{"formula": "Li2BeSi", "sg": "F-43m", "xc": "DFT (r2SCAN)", "density [g/cm³]": 1.80, "energy above competing phases [meV/atom]": 48, "cohesive energy [eV/atom]": 3.08}
{"formula": "CoSc3O6", "sg": "R3, #146", "xc": "r2SCAN+rVV10", "density [g/cm³]": 4.50, "energy above competing phases [meV/atom]": 96, "cohesive energy [eV/atom]": 6.66}
{"formula": "InTiO3", "sg": "P-31m, #162", "xc": "DFT (r2SCAN)", "density [g/cm³]": 4.49, "energy above competing phases [meV/atom]": 19, "cohesive energy [eV/atom]": 5.72}
{"formula": "Ba(N3)Cl", "sg": "P2_1/m, #11", "xc": "DFT (r2SCAN)", "density [g/cm³]": 3.67, "energy above competing phases [meV/atom]": 17, "cohesive energy [eV/atom]": 4.62}